According to DFT (r2SCAN), ZnCo$_3$Ca$_2$ (R-3m) has a theoretical density of 5.381 g/cm3, a mean nearest-neighbour (NN) spacing of 2.715 Å, an a-axis lattice constant of 5.084 Å, a lattice parameter c of 13.33 Å and a ⟨d⟩ from the Zn site to its 12 NNs of 2.832 Å.
According to DFT-PBEsol, AlInTeS5 (P1) (on the lattice of InGaTeS5) (remark: without LO-TO splitting) has a top zone-centre optical mode of 469 cm^-1.
At the DFT (r2SCAN) level, Zn$_3$SSe$_2$ (I-4m2) (+1.6% biaxial strain in the (001) plane) shows a lattice strain Δd/d$_0$ of the (001) planes of -1.971 %.
At the PET-MAD-S 1.6 (machine-learned potential) level, ScAuS2 (P3m1) shows an E$_{form}$ of -1.29 eV/atom.
At the DFT (LDA) level, ordered NaCd$_{0.5}$Zn$_{1.5}$Al$_{0.5}$Ga$_{0.5}$Te$_4$ (P1) shows a V/N of 30.7 Å³/atom.
According to hybrid DFT (HSE06), In3GaP2Sb2 (C2) has a calculated min. direct gap of 0.841 eV.
At the hybrid DFT (HSE06) level, RhAl4 (R-3m) shows a V/N of 15.6 Å³/atom.
According to hybrid DFT (HSE06), TaGeSi (C2/m) (remark: doubtful: it includes the strain energy of another functional's geometry) has an E$_{form}$ of -0.32 eV/atom.
At the mTASK level, ordered In$_{0.4}$Ga$_{0.6}$Sb (Imm2) shows an average electron effective mass of 0.02 m0.
According to MS-B86bl, Al$_3$Au$_4$Hf (P4/mmm) has a V/N of 16.8 Å³/atom.
According to DFT-PBEsol, Cu$_3$Ga$_2$LaO$_6$ (C2/m) (remark: doubtful: it relaxed to a cell whose proportions differ from the given one's by over 8%) has a longitudinal sound speed in the polycrystalline material of 5.663 km/s, a polycrystalline shear wave velocity of 2.692 km/s and a Debye temperature derived from elastic moduli of 385.3 K.
At the HSE06+BSE level, InLuB$_2$O$_6$ (R-3) shows an index of refraction n at a wavelength of 589 nm accounting for electron-hole attraction of 1.922.